Q: What does r²SCAN on r²SCAN+rVV10 geometries give for a surface Ge atom (bonded to 3 Ge, and to N of the adsorbate; 0.5 Å below the adsorbate-free surface's top heavy atom; one of 3 alike) beside the adsorbed product of the step Sn(NMe2)4 → Sn(NMe2)3* + NMe2* on adsorbate-free Ge(100) with buckled Ge-Ge dimers in a p(2×2) arrangement (adsorbed at an areal density of 0.78/nm²) (remark: the product may have lower forms)?
A: The net Bader charge of the germanium atom in the ground state is 0.31 e, the atoms-in-molecules (AIM) charge on Ge with the core vacancy present and its charge counted is 0.10 e and the initial-state Ge 3d5/2 CLS range over like atoms (max − min) is 0.48 eV.

Q: What does r2SCAN give for vacancy-assisted germanium migration in TaB2 [P6/mmm] (Ta-site substitutional–vacancy pair, vacancy also on the Ta site)?
A: The Bader charge of Ge in the lowest-energy configuration is 0.66 e, the m_Ge, lowest-energy state is 0 μB, the defect-induced volume change upon relaxation, lowest-energy state is -0.7 Å3 and the minimum Ge-B distance in the ground state is 2.18 Å.

Q: What does r2SCAN give for vacancy-assisted germanium migration in TiTaN2 [I41/amd] (alloy with ordered site occupancy, diffusing atom at a N lattice site, forming a pair with a missing N atom)?
A: The q_Bader(Ge) at the transition state is -1.11 e, the m_Ge at the TS is 0 μB, the defect relaxation volume in the saddle-point configuration is 17.1 Å3, the minimum Ge-Ti distance at the transition state is 2.22 Å, the minimum Ge-Ta distance at the transition state is 2.34 Å and the minimum Ge-N distance at the transition state is 2.59 Å.

Task: estimate the r2SCAN result for vacancy-assisted germanium migration in NbN [P-6m2] (N-site substitutional–vacancy pair, vacancy also on the N site) (remark: a structure wasn't relaxed in its final electronic state).
Answer: q_Bader(Ge) at the transition state -0.57 e, m_Ge at the TS 0.02 μB, defect relaxation volume in the saddle-point configuration 14.8 Å3, minimum Ge-N distance at the transition state 2.13 Å and minimum Ge-Nb distance at the transition state 2.33 Å

Task: estimate the r²SCAN on r²SCAN+rVV10 geometries result for a Ge atom (in GeH3O3; bonded to 2 H and O, and to O of the surface) of the adsorbed product of the step O-GeH3* + O3 → O-GeH2(OOOH)* (earlier: Ge2H6 binds at O-H and loses GeH3 as GeH4; GeH3 = germyl) on α-cristobalite SiO2(101) surface with 4.9 single silanol groups per nm² (adsorbed at an areal density of 0.61/nm²) (remark: the product may have lower forms).
Answer: net Bader charge of the germanium atom in the ground state 1.86 e, atoms-in-molecules (AIM) charge on Ge with the core vacancy present and its charge counted 2.04 e and adsorbate's uptake of Bader electrons in response to core ionisation (overstates the charge transfer) 0.21

Task: estimate the r2SCAN result for interstitial Ge in Ta4N5 [I4/m].
Answer: partial charge on germanium from Bader analysis 1.92 e, μ(Ge) 0 μB, relaxation volume ΔV_rel 7.1 Å3 and shortest germanium-nitrogen distance 2.04 Å

Q: What does r²SCAN on r²SCAN+rVV10 geometries give for a surface Ge atom (bonded to H and 2 Ge, and to Cl of the adsorbate; 1.6 Å below the adsorbate-free surface's top heavy atom) beside reacted Cl2 (split into Cl (on Ge) and Cl (on Si)) on Si0.5Ge0.5(100), with OH on each dimer's Si and H on its Ge, on alternate sides of the row (coverage 0.82 per nm²) (remark: one random arrangement of the alloy; other products may be lower)?
A: The net Bader charge of the germanium atom in the ground state is 0.75 e and the atoms-in-molecules (AIM) charge on Ge with the core vacancy present and its charge counted is 0.58 e.

Task: estimate the r2SCAN result for Ge migration by the interstitial mechanism in Ta2C [P-3m1].
Answer: q_Bader(Ge) at the transition state -1.15 e, m_Ge at the TS 0 μB, defect relaxation volume in the saddle-point configuration 23.8 Å3 and minimum Ge-Ta distance at the transition state 2.16 Å

Q: What does r2SCAN give for an added Ge atom in Ta2N [P-31m] (occupying a N site after displacing its N atom)?
A: The partial charge on germanium from Bader analysis is -1.30 e, the μ(Ge) is 0 μB, the relaxation volume ΔV_rel is 19.2 Å3, the shortest germanium-tantalum distance is 2.37 Å and the shortest germanium-nitrogen distance is 2.71 Å.

Q: What does r2SCAN give for Ge on Si's site in RuSi [Pm-3m]?
A: The partial charge on germanium from Bader analysis is 0.44 e, the μ(Ge) is 0 μB, the relaxation volume ΔV_rel is 2.6 Å3, the shortest germanium-ruthenium distance is 2.55 Å and the shortest germanium-silicon distance is 2.93 Å.

Task: estimate the r2SCAN result for an Ge atom inserted into amorphous Ru72B28 (seeded in the largest open-volume sites and relaxed, site-averaged) (remark: a learned potential made the glass).
Answer: atoms-in-molecules (AIM) charge on Ge in its relaxed site 0.31 e, Bader volume of Ge at its equilibrium site 12.2 Å3, Ge magmom, relaxed site 0 μB and shortest interatomic distance from Ge after relaxation 2.37 Å